Simulation summary

| compound | case | functional | remark | result |
|---|---|---|---|---|
| INT2, aqueous Si–N bond cleavage of silicon nitride cluster Si(NH<sub>2</sub>)<sub>2</sub>(OH)–NHSiH<sub>3</sub> by F⁻ | 1 further explicit water, etchant at 1 mol/L, associative path; at this point: adduct | B3LYP-D4/C-PCM | - | internuclear distance of the scissile Si–N bond to the leaving group 2.119 Å; d(Si–F) of the new bond 1.714 Å; ∠(new ligand–central atom–leaving group) 177 ° |
| OH-terminated α-Al<sub>2</sub>O<sub>3</sub>(0001) with a bridging-OH coverage of 15.3 per nm² | reaction Ni(CO)4 → Ni(CO)3* + CO (neutral ligand's displacement), 1.37 nm² simulation cell | ωB97M-V//r²SCAN+rVV10 | not checked against measurements | adsorption energy before reaction, E(adsorbed) − E(separated) -0.50 eV; E<sub>rxn</sub> (separated products vs. separated reactants) 0.17 eV; reaction energy from separated reactants to adsorbed products, before desorption 0.10 eV; desorption energy E<sub>des</sub> (gaseous product) 0.07 eV |